Simulation summary

| Formula | Symmetry | Case | Method | Remark | Density of states within about 0.4 eV of the Fermi level [states/eV per atom] |
|---|---|---|---|---|---|
| tungsten mononitride (WN) | P6₃/mmc | - | GGA-PBEsol | - | 0.407 |
| NiAl7 | P-1 | - | r²SCAN | - | 0.388 |
| D019 yttrium trialuminide | - | Sn at the Al position (SnAl), 1 of 18 replaced | revPBE | - | 0.290 |
| Ta2TiC3 | Immm | neutral H interstitial, 30-atom cell | optB88-vdW | - | 0.297 |
| WGe2 | I4/mmm | Ga substituting for Ge, 1 in 18 | GGA-PBE | - | 0.292 |
| LiPdAl₂ intermetallic | Fm3̄m | - | optB88-vdW | - | 0.222 |
| InGaAsSb | P3m1 | - | TPSS | - | 0.120 |
| Ga₄P₃N | P4̄3m | neutral F interstitial (Fᵢ), 32 atoms per supercell | WC | doubtful | 0.162 |